DFT results

| formula | symmetry | theory | remark | energy of mixing from SiSn and SiGe in the Fm-3m structure [meV/atom] |
|---|---|---|---|---|
| ordered Si$_{0.5}$Sn$_{0.375}$Ge$_{0.125}$ | Pm-3m, #221 | GGA-PBE | doubtful: the cell and its end members may not have kept one structure | 33.36 |
| ordered Si$_{0.5}$Sn$_{0.125}$Ge$_{0.375}$ | Pm-3m, #221 | PET-OMAD-S (machine-learned potential) | doubtful: the cell and its end members may not have kept one structure | 45.54 |